Calculated properties

## 4H-BaSrMn$_{2}$O$_{6}$, (0001) in-plane biaxial strain of +3%
CHGNet 0.3.0 (machine-learned potential) results
remark: not the ground state
energy difference ΔE with respect to the unstrained lattice: 11.99 meV/atom
avg. in-plane stress (+ = tension): 4.896 GPa

## SnGe$_{13}$ (space group Cm, No. 8), (010) in-plane biaxial strain of -3%
DFT-LDA results
energy difference ΔE with respect to the unstrained lattice: 21.67 meV/atom
avg. in-plane stress (+ = tension): -5.125 GPa

## Ge$_{2}$BiSbTe$_{5}$ (space group Cm, No. 8), -2.25% biaxial strain in (001), no Poisson relaxation
r²SCAN results
energy difference ΔE with respect to the unstrained lattice: 10.50 meV/atom
avg. in-plane stress (+ = tension): -2.364 GPa

## Sr$_{5}$Al$_{9}$ (space group R$\bar{3}$m, No. 166), (0001) in-plane biaxial strain of -2%
PET-OMAD-S (machine-learned potential) results
energy difference ΔE with respect to the unstrained lattice: 5.207 meV/atom
avg. in-plane stress (+ = tension): -1.788 GPa

## wurtzite cadmium selenide, +1% [0001] uniaxial strain, lateral dimensions fixed
DFT-LDA results
energy difference ΔE with respect to the unstrained lattice: 0.636 meV/atom
uniaxial stress (+ tensile, − compressive): 0.916 GPa

## Ta$_{2}$NbWO$_{8}$ (space group C2/m, No. 12), +2.4% biaxial strain in (001), no Poisson relaxation
GGA-PBE results
remark: doubtful
energy difference ΔE with respect to the unstrained lattice: 20.86 meV/atom

## Li$_{2}$ClI (space group R$\bar{3}$m, No. 166), -3.6% biaxial strain in (10$\bar{1}$0), no Poisson relaxation
PET-MAD-S 1.6 (machine-learned potential) results
energy difference ΔE with respect to the unstrained lattice: 13.77 meV/atom
avg. in-plane stress (+ = tension): -3.145 GPa

## SnSi7 (space group P-43m), +1.5% uniaxial strain along [110]
GGA-PBEsol results
energy difference ΔE with respect to the unstrained lattice: 1.991 meV/atom
uniaxial stress (+ tensile, − compressive): 1.957 GPa

## In$_{4}$N$_{2}$PSb (space group Cm, No. 8), (001) in-plane biaxial strain of -1%
PET-OMat-S (machine-learned potential) results
energy difference ΔE with respect to the unstrained lattice: 1.306 meV/atom
avg. in-plane stress (+ = tension): -0.912 GPa

## AlGaV$_{2}$Se$_{8}$ (space group C2, No. 5), (001) in-plane biaxial strain of +1.5%
r²SCAN+D3(BJ)-ATM results
remark: doubtful: it includes the strain energy of another functional's geometry
energy difference ΔE with respect to the unstrained lattice: -1.037 meV/atom

## GaAl$_{3}$O$_{6}$ (space group R$\bar{3}$, No. 148), ε_[11$\bar{2}$0] = +2%, uniaxial
GGA-PBE results
energy difference ΔE with respect to the unstrained lattice: 3.725 meV/atom
uniaxial stress (+ tensile, − compressive): 6.800 GPa

## cotunnite HfO2 (space group Pnma), +2% biaxial strain in the (010) plane
MACE-MPA-0+D3(BJ) (machine-learned potential) results
energy difference ΔE with respect to the unstrained lattice: 11.60 meV/atom
avg. in-plane stress (+ = tension): 9.053 GPa

## IrSnO$_{4}$ (space group Cmmm, No. 65), (100) in-plane biaxial strain of +2%
MACE-MPA-0 (machine-learned potential) results
energy difference ΔE with respect to the unstrained lattice: 11.58 meV/atom
avg. in-plane stress (+ = tension): 7.362 GPa

## MoSSe (space group P3m1, No. 156), +3% biaxial strain in (0001), no Poisson relaxation
GFN1-xTB (tight binding) results
remark: doubtful: it relaxed to a cell whose proportions differ from the given one's by over 8%
energy difference ΔE with respect to the unstrained lattice: 17.53 meV/atom
avg. in-plane stress (+ = tension): 4.648 GPa

## Pt$_{4}$Bi$_{7}$Sb (space group R3, No. 146), (0001) in-plane biaxial strain of -1.6%
PET-OMat-S (machine-learned potential) results
energy difference ΔE with respect to the unstrained lattice: 4.010 meV/atom
avg. in-plane stress (+ = tension): -1.568 GPa

## MgCd$_{2}$ZnO$_{4}$ (space group P3m1, No. 156), (0001) in-plane biaxial strain of -4.5%
GGA-PBEsol results
energy difference ΔE with respect to the unstrained lattice: 26.72 meV/atom
avg. in-plane stress (+ = tension): -7.046 GPa

## Ca$_{2}$CdGeO$_{5}$ (space group Pmm2, No. 25), under +1.5% shear between [100] and [001]
GGA-PBE results
energy difference ΔE with respect to the unstrained lattice: 0.094 meV/atom
shearing stress: 0.102 GPa

## HfSnO$_{4}$ (space group Cmmm, No. 65), +3% biaxial strain in (001), no Poisson relaxation
GGA-PBE results
energy difference ΔE with respect to the unstrained lattice: 25.01 meV/atom
avg. in-plane stress (+ = tension): 10.07 GPa

## Ga$_{4}$AlPAs$_{4}$ (space group R3m, No. 160), (0001) in-plane biaxial strain of +2%
SevenNet-0+D3(BJ) (machine-learned potential) results
energy difference ΔE with respect to the unstrained lattice: 6.858 meV/atom
avg. in-plane stress (+ = tension): 2.432 GPa

## Li6CdIn5 (space group P3m1), -0.8% biaxial strain in the (0001) plane
MACE-MPA-0 (machine-learned potential) results
energy difference ΔE with respect to the unstrained lattice: 0.704 meV/atom
avg. in-plane stress (+ = tension): -0.725 GPa

## 2H-SnS2 (space group P-3m1), +1.5% shear strain between [11-20] and [0001]
MACE-MPA-0+D3(BJ) (machine-learned potential) results
energy difference ΔE with respect to the unstrained lattice: 0.207 meV/atom
shearing stress: 0.199 GPa

## ScBiSb2Se2Te4, sheet, -1.5% uniaxial strain along a shortest lattice vector
PET-MAD-S 1.6+D3(BJ) (machine-learned potential) results
energy difference ΔE with respect to the unstrained lattice: 1.203 meV/atom
uniaxial stress (tension positive): -0.874 N/m

## Pt$_{3}$Cd$_{3}$Sn$_{2}$ (space group Pm, No. 6), (001) in-plane biaxial strain of -1%
MACE-MPA-0 (machine-learned potential) results
remark: doubtful: it relaxed to a cell whose proportions differ from the given one's by over 8%
energy difference ΔE with respect to the unstrained lattice: 1.048 meV/atom
avg. in-plane stress (+ = tension): -0.817 GPa

## In$_{3}$GaSe$_{3}$S (space group P3m1, No. 156), +2.4% biaxial strain in (0001), no Poisson relaxation
PBE+D3(BJ) results
energy difference ΔE with respect to the unstrained lattice: 8.797 meV/atom
avg. in-plane stress (+ = tension): 2.027 GPa